Simulation summary

Formula, Symmetry, Case, Method, Remark, Formation energy [eV]
trigonal Li2BrI, "P3m1, No. 156", "neutral lithium-site vacancy (VLi) (next to 3 Br and 1 I), pure-element reservoirs, 36-atom supercell", PBE+D3(BJ), doubtful: it includes the strain energy of another functional's geometry, 3.8
MnP-type PdGe, "Pnma, No. 62", "neutral antisite germanium on the palladium sublattice (GePd), Ge-rich limit, 32-atom supercell", MACE-MPA-0 (machine-learned potential), -, 1.0
GaBP2, R3m, "neutral P vacancy (next to 3 B and 1 Ga), 28-atom cell, from the pure elements", PBEsol, -, 3.5
tetragonal CaPbTe2, "P4/mmm, No. 123", "neutral tellurium-site vacancy (VTe) (next to 4 Ca and 2 Pb), pure-element reservoirs, 32-atom supercell", PBE, doubtful, 3.2
trigonal MgZn3S4, "P3m1, No. 156", "neutral sulfur-site vacancy (VS) (site 1 of 4), pure-element reservoirs, 32-atom supercell", r2SCAN, doubtful: it includes the strain energy of another functional's geometry, 4.0
TiSnS2Te2, P3m1, "neutral Te-on-S antisite (next to 3 Sn), 24-atom cell, from the pure elements", PBEsol, doubtful: it includes the strain energy of another functional's geometry, 0.7
YCu, Pm-3m, "neutral Cu-on-Y antisite, 32-atom cell, Y-rich", PET-MAD-S 1.6 (machine-learned potential), -, 1.9
theta-TaN, -, "neutral tantalum-site vacancy (VTa), Ta-rich limit, 36-atom supercell", PET-OMat-S (machine-learned potential), -, 2.3
trigonal Ga3As2Sb, "P3m1, No. 156", "neutral fluorine interstitial (F_i), pure-element reservoirs, 36-atom supercell", SevenNet-0+D3(BJ) (machine-learned potential), -, -2.0
hexagonal MoVS4, "P-6m2, No. 187", "neutral vanadium-site vacancy (v_V), pure-element reservoirs, 24-atom supercell", PBE+D3(BJ), -, 5.4
orthorhombic GaAlAs2, "C222, No. 21", "neutral arsenic-site vacancy (VAs) (site 2 of 2), pure-element reservoirs, 24-atom supercell", LDA, doubtful: it includes the strain energy of another functional's geometry, 3.8
trigonal TaMoS2Se2, "P3m1, No. 156", "neutral tantalum-site vacancy (VTa), pure-element reservoirs, 24-atom supercell", LDA, doubtful: it includes the strain energy of another functional's geometry, 4.4